DFT results

crystal, space group, system, theory, remark, result
Li₁₅Cu₈Si₈, R3m, -, r²SCAN, -, ρ 3.67 g/cm3; formation energy ΔEcp relative to the most competing phases 13 meV/atom; E_coh 3.24 eV atom⁻¹; D(EF) 0.23 per eV per atom
Ca2(O2)F2, P-3m1, -, "HSE06, on the structure from r2SCAN", -, high-frequency dielectric constant (HSE06) 2.40
LiCaAs, P63/mmc, -, HSE06, -, calculated minimum vertical gap between the valence and conduction bands 2.15 eV
Ta₂CP, P6₃/mmc, -, "phonons alone in PBEsol, at 300 K", -, electron mean free path at 300 K 8.8 nm
LiNi2Al4, P4/mmm, -, r²SCAN, -, total magnetic moment per atom 0.00 μ_B/atom
Ca2YS3, P-3m1, -, r²SCAN, -, ρ 3.30 g/cm3; E_coh 5.24 eV atom⁻¹; D(EF) 0.214 per eV per atom
ZnScON, P3m1, temperature: 300, Boltzmann equation in r2SCAN, -, r²SCAN-calculated mean κph at 300 K 15.7 W/mK; smallest eigenvalue of the κL tensor at 300 K (r2SCAN-BTE) 13.98 W/mK; max-to-min anisotropy ratio of the phonon thermal conductivity at 300 K from r²SCAN BTE calculations 1.18; mean relative spectral width of the phonon modes at 300 K from Boltzmann transport theory at the r²SCAN level 2.0 %; fractional contribution of intermode tunnelling to κph at T = 300 K from the phonon Boltzmann equation in r2SCAN 1 %
Nd₂Ti₃O₉, C2/m, -, "r2SCAN, of the electrons alone, at long wavelengths", -, refractive index 2.349; birefringence magnitude 0.019
SrPdAs₂, Cmcm, -, r2SCAN+rVV10, -, Vzz(As) 19.45 10²¹ V/m²; EFG asymmetry parameter η at As 0.33; nuclear quadrupole resonance frequency of arsenic-75 74.4 MHz; CQ(⁷⁵As) 146.2 MHz
InGaN2, Pna21, -, r²SCAN, -, high-frequency dielectric constant ε∞ (r2SCAN) 6.65
LiCu₂Si, Fm-3m, -, r²SCAN, -, second-highest principal plasma energy divided by the highest 1
SrVO₂N, P4mm, -, "r2SCAN, of the electrons alone, at long wavelengths", -, refractive index 2.418; birefringence magnitude 0.261
TaRu3C, Pm-3m, "wavelength: 633, thickness: 10", GGA-PBEsol, -, mean absorption cross section per unit volume of a small sphere in water at wavelengths from 400 to 700 nm 5.5 μm² per μm³; mean absorption cross section per unit volume of a small sphere in water at wavelengths from 700 to 1350 nm 3.2 μm² per μm³; average interband ε2 from 800 to 2500 nm 22.2
Zr₂Be₃Si, Pmmn, -, r²SCAN, -, ρ 4.66 g/cm3; formation energy ΔEcp relative to the most competing phases 42 meV/atom; E_coh 5.07 eV atom⁻¹; D(EF) 0.45 per eV per atom
LuMgPd₂, P6₃/mmc, -, "r2SCAN, for the best-conducting or the mean polarisation", above a zero of ε1 at 2.46 eV that is too damped to count, lowest plasmon energy for the electric field along the most conductive direction or averaged over directions 9.75 eV
Ac₃IrPt₂Sn₃, P-62m, -, r²SCAN, -, atomic volume 25.4 Å³/atom
Ba₂Ru₂Ge, Immm, -, GGA-PBEsol, -, E_form -0.01 eV atom⁻¹
CaMn₂N₂, P-3m1, -, r2SCAN+rVV10, -, E_form -0.79 eV atom⁻¹
Ga₃AlO₆, R3, -, "r2SCAN, averaged at 300 K", -, average effective mass of holes 2.10 m0
Zr₃O, P6₃22, -, r2SCAN+rVV10, -, ρ 6.75 g/cm3; formation energy ΔEcp relative to the most competing phases 7 meV/atom; E_coh 6.75 eV atom⁻¹; D(EF) 0.68 per eV per atom
YCo₃Ge₂, P6/mmm, -, r²SCAN, -, total magnetic moment per atom 0.00 μ_B/atom
Sr₂SiSeS₃, P2₁, -, r²SCAN, -, static dielectric constant κ 10.9
RbTl₄Br₅, P4/mmm, -, r2SCAN+rVV10, -, atomic volume 31.3 Å³/atom
La3Y3Ir2, P21/m, -, r²SCAN, -, atomic volume 29.6 Å³/atom